When a single Ar atom inserted into amorphous Ta$_{36}$Si$_{14}$N$_{50}$ (ensemble average over cells, no zero-point contribution) is calculated with RPBE on rescaled r2SCAN geometries (remark: not checked against measurements; one hop may have a higher saddle; the chain of hops may not join up in DFT; leaves out a cell with no converged saddle; for H in metallic glasses such barriers are mostly above the measured ones; a learned potential made the glass), the Q$_{perm}$ per atom, from Ar gas is 8.06 eV.

We ran RPBE//rev-vdW-DF2 on the reaction MoO2Br2* → MoO2Br* + Br* on Si-terminated Mo3Si(110) precovered with 7.4 Br per nm² (1.35 nm² cell) (remark: only an estimate, as no saddle converged; the reactant is unbound in this method, so this means little) and found that its E$_{TS}$ − E$_{IS}$, with the adsorbed reactant as initial state is 3.66 eV.